Computed values

When an antimony substitutional on vanadium in VMoSe3Te (space group P3m1, No. 156) (1 in 4) is calculated with rev-vdW-DF2, the lattice parameter a is 3.459 angstrom, the unit cell dimension c is 12.91 angstrom, the average bond length at the dopant site (6 nearest neighbors) is 2.725 angstrom and the relative change in volume per atom is 4.426 %.

We ran r²SCAN on ZnAu2Mg4 (space group R-3m, No. 166) and found that its lattice parameter a is 4.574 angstrom and its unit cell dimension c is 22.00 angstrom.

When an aluminum substitutional on silicon (site 2 of 2) in TiW2Si2C5 (space group P3m1, No. 156) (1 in 8) is calculated with r²SCAN, the lattice parameter a is 3.163 angstrom, the unit cell dimension c is 13.86 angstrom, the average bond length at the dopant site (4 nearest neighbors) is 2.027 angstrom and the relative change in volume per atom is 0.795 %.

When Al3Ni2CoZr3 (space group P-62m, No. 189) is calculated with r²SCAN, the lattice parameter a is 6.818 angstrom, the unit cell dimension c is 3.525 angstrom, the ρ is 6.213 g/cm3, the average distance from each atom to its closest neighbor is 2.569 angstrom and the mean nearest-neighbour (NN) distance of zirconium for a coordination number of 11 is 2.866 angstrom.

We ran r2SCAN+D3(BJ) on an indium substitutional on sulfur in 2H-gallium(II) sulfide (1 in 16) and found that its lattice parameter a is 3.553 angstrom, its unit cell dimension c is 16.62 angstrom, its average bond length at the dopant site (3 nearest neighbors) is 3.168 angstrom and its relative change in volume per atom is 5.938 %.

When a manganese substitutional on chromium in Zn2Co2Cr (space group I4/mmm, No. 139) (1 in 5) is calculated with r²SCAN, the lattice parameter a is 2.575 angstrom, the unit cell dimension c is 17.36 angstrom, the average bond length at the dopant site (12 nearest neighbors) is 2.447 angstrom and the relative change in volume per atom is -0.349 %.

Experimentally, InSe (R3m) has a = 4.015 Å (rhombohedral). We ran rVV10 on gamma-indium monoselenide and found that its lattice parameter a is 4.130 angstrom and its unit cell dimension c is 24.99 angstrom.

When Ag substituting for Au (site 2 of 2) in Au3O4 (space group P21/c) (1 in 12) is calculated with r²SCAN, the lattice parameter a is 3.940 angstrom, the unit-cell parameter b is 9.059 angstrom, the unit cell dimension c is 5.708 angstrom, the average bond length at the dopant site (4 nearest neighbors) is 2.227 angstrom and the relative change in volume per atom is -0.613 %.

When Cr2CaB6 (space group Immm, No. 71) is calculated with r²SCAN, the lattice parameter a is 3.029 angstrom, the unit-cell parameter b is 6.556 angstrom, the unit cell dimension c is 8.269 angstrom, the ρ is 4.225 g/cm3, the average distance from each atom to its closest neighbor is 1.953 angstrom and the mean nearest-neighbour (NN) distance of chromium for a coordination number of 10 is 2.173 angstrom.

We ran r²SCAN on Hg substituting for In (site 2 of 2) in Y3InO6 (space group R-3) (1 in 4) and found that its lattice parameter a is 9.549 angstrom, its unit cell dimension c is 11.10 angstrom, its average bond length at the dopant site (6 nearest neighbors) is 2.310 angstrom and its relative change in volume per atom is 0.948 %.

We ran r²SCAN on a silicon substitutional on arsenic (site 1 of 2) in ordered GaAs0.75Sb0.25 (space group C2221, No. 20) (1 in 12) and found that its lattice parameter a is 11.54 angstrom, its unit-cell parameter b is 11.57 angstrom, its unit cell dimension c is 5.777 angstrom, its average bond length at the dopant site (4 nearest neighbors) is 2.402 angstrom and its relative change in volume per atom is -0.365 %.

We ran r²SCAN on Ta2RuSi2 (space group C2/m) and found that its lattice parameter a is 8.567 angstrom, its unit-cell parameter b is 8.567 angstrom and its unit cell dimension c is 4.073 angstrom.